Compound	System	Functional	Remark	Hf-177 isotropic HFCC [MHz]	Dipolar ¹⁷⁷Hf hyperfine coupling constant T (A∥ = a_iso + 2T) [MHz]
monoclinic hafnium dioxide	nearest-neighbor C_O–Zr_Hf pair, charge +3, spin 1/2, on the O site with 3 Hf at a mean 2.08 Å, about C1 symmetry, nucleus: Hf with 6 O at 2.06 to 2.19 Å and 1 C at 2.31 Å, 2.31 Å from the atom with the most spin	hybrid DFT (HSE06)	the isotropic part lacks core polarization	17.3	11.0